Computed values

As-doped HfS₂ (P3̅m1), 2.08% As_S, 6.2×10²⁰ cm⁻³, bulk layered structure, periodically repeated neutral impurities, r2SCAN+rVV10 lattice of the pure host, spin-orbit coupling not included; r2SCAN on r2SCAN+rVV10 geometries (remark: not checked against measurements; the valence band edge is ill-defined); calculated mean energy of the second-lowest minority-spin As p level in the gap (above the valence band edge): 0.63 eV; calculated bottom of the second-lowest minority-spin As p level in the gap (above the valence band edge): 0.56 eV; calculated top of the second-lowest minority-spin As p level in the gap (above the valence band edge): 0.69 eV; filling of the second-lowest minority-spin As p level in the gap: 0.0 %; share on As of the second-lowest minority-spin As p level in the gap: 33 %